Computed values

At the PBEsol level, Ir-site Ru at the [1-10] symmetric tilt Σ3 (111) grain boundary in CsCl-type IrAl (solute coverage of one atom per 0.62 nm²) (remark: not checked against measurements) shows a segregation energy from a substitutional site in bulk IrAl (negative if bound) (most stable site) of 0.61 eV.
According to r2SCAN, S substituting for Al at the metastable form of the coincidence interface of IrAl(110) with O-terminated α-quartz SiO2(0001) (most compressed Al site, solute density 1/1.27 nm⁻², coincidence cell 10:6, twist 0°, ε(SiO2) = 1.4%, -0.6%) (remark: not checked against measurements; an idealized interface, with no sites tried inside the SiO2; the partner has distorted; the clean interface may be only metastable; the host has moments that may be an artifact; the solute relaxes over 1 Å off that site) has a segregation energy from a substitutional site in bulk IrAl (negative if bound) of -1.08 eV.